Calculated properties

## Co2NiPd (space group P4/nmm)
r²SCAN results
DOS near E_F (about ±0.2 eV): 0.759 states/eV per atom
spin polarization ratio near the Fermi energy: -60.79 %
maximum atom-resolved spin moment: 2.098 μ_B
orbital moment m_orb of the most strongly magnetic element: 0.097 μ_B

## trigonal YScAu2Si2 (space group P3m1, #156)
r²SCAN results
V/N: 19.0 A^3/atom

## hexagonal FeNiSb (space group P-62m, #189)
MACE-MPA-0 (machine-learned potential) results
remark: not the ground state; without LO-TO splitting
top zone-centre optical mode: 260 cm⁻¹

## Ag2MgSiO4 (space group I-4)
PBEsol results
E_f: -1.80 eV/atom

## full-Heusler ZrCo2Ga
PBEsol+SOC results
magnetization M: 0.25 Bohr magnetons per atom

## monoclinic Cs6GaBAs4 (space group C2, #5)
PET-MAD-S 1.6+D3(BJ) (machine-learned potential) results
E_f: -0.56 eV/atom

## Bi2GeN2O2 (space group P-3m1)
PBEsol results
calculated E_g (direct): 1.028 eV

## hexagonal Zr2FeN (space group P63/mmc, #194)
r²SCAN results
remark: doubtful; without LO-TO splitting
top zone-centre optical mode: 463 cm⁻¹

## monoclinic ZrTaSn2S8 (space group P2/m, #10), on the lattice of ZrTaSn2Se8
rev-vdW-DF2 results
DOS near E_F (about ±0.4 eV): 0.259 states/eV per atom

## tetragonal Y3CuO (space group P4/mbm, #127)
LDA results
remark: without LO-TO splitting
top zone-centre optical mode: 414 cm⁻¹

## monoclinic Pd6Co (space group C2/m, #12)
MACE-MPA-0 (machine-learned potential) results
bulk modulus K: 157 GPa

## monoclinic CCl3F3Ge (space group C2/m, #12)
LDA results
average electron effective mass: 2.09 mₑ

## tetragonal Ca5Au4Mg (space group P4/mmm, #123), -2.4% uniaxial strain along [001]
SOGGA results
remark: doubtful
DOS near E_F (about ±0.2 eV): 0.645 states/eV per atom
E_strain: 1.781 meV per atom

## tetragonal Hf8Ru3Pd (space group P4/mmm, #123)
r²SCAN results
lowest Γ-point phonon frequency excluding acoustic modes (imaginary reported as negative): 33.87 cm⁻¹

## chalcopyrite-type CuPN2, +1.6% biaxial strain in the (100) plane, other dimensions held
GLLB-SC results
calculated band gap: 3.62 eV

## TiTa2Ge6 (space group C222)
PET-OMat-S (machine-learned potential) results
G_Hill: 88.73 GPa
Young's modulus E in the Hill approximation: 219.6 GPa
VRH Poisson's ratio: 0.237
isotropic aggregate V_P: 5.194 km/s
transverse sound velocity v_t of the polycrystalline aggregate: 3.049 km/s
Debye temperature (elastic): 396.5 K

## rhombohedral Hg2SSe (space group R3m, #160), R3m order with 50% unlike pairs
SOGGA results
remark: doubtful: it includes the strain energy of another functional's geometry
total energy with respect to the R3m configuration with 25% unlike-atom pairs: 0.113 meV per atom

## rhombohedral TlLaIn2Cl6 (space group R3, #146)
r²SCAN results
remark: doubtful: it relaxed to a cell whose proportions differ from the given one's by over 8%; without LO-TO splitting
top zone-centre optical mode: 246 cm⁻¹

## orthorhombic Hf2BiSb3 (space group Fmm2, #42)
r²SCAN results
E_f: -0.37 eV/atom

## Fe5Pb (space group P-3m1)
PET-OMat-S (machine-learned potential) results
lowest Γ-point phonon frequency excluding acoustic modes (imaginary reported as negative): 111.2 cm⁻¹

## monoclinic Ti4Co2AuIn4 (space group P2/m, #10)
SevenNet-l3i5 (machine-learned potential) results
G_Hill: 28.02 GPa
Young's modulus E in the Hill approximation: 76.73 GPa
VRH Poisson's ratio: 0.369
isotropic aggregate V_P: 4.078 km/s
transverse sound velocity v_t of the polycrystalline aggregate: 1.856 km/s
Debye temperature (elastic): 238.0 K

## tetragonal SrAuZn2Ga (space group I4mm, #107)
PET-OMat-S (machine-learned potential) results
bulk modulus K: 56 GPa

## rhombohedral La4Tl3 (space group R-3, #148)
PBEsol results
DOS near E_F (about ±0.4 eV): 1.056 states/eV per atom
G_Hill: 16.22 GPa
Young's modulus E in the Hill approximation: 43.77 GPa
stiffness matrix element C11: 78.51 GPa
stiffness matrix element C12: 38.90 GPa
stiffness matrix element C13: 29.64 GPa

## cubic IrS2 (space group Pa-3, #205)
r²SCAN results
DOS near E_F (about ±0.4 eV): 0.654 states/eV per atom
G_Hill: 101.5 GPa
Young's modulus E in the Hill approximation: 256.5 GPa
stiffness matrix element C11: 323.8 GPa
stiffness matrix element C12: 109.4 GPa
stiffness matrix element C44: 97.83 GPa